Calculated properties

r2SCAN run on InNiY (space group P-62m, no. 189) finished: formation enthalpy = -0.5 eV atom⁻¹
r2SCAN run on BiAg2SbSe4 (space group Imma, no. 74) finished: centroid of the occupied Sb 5s PDOS (E_VBM = 0) = -8.73 eV, electron occupation of the 5p subshell per antimony atom = 2.4, electron occupation of the 4p subshell per selenium atom = 4.6, centroid of the occupied Se 4p PDOS (E_VBM = 0) = -3.18 eV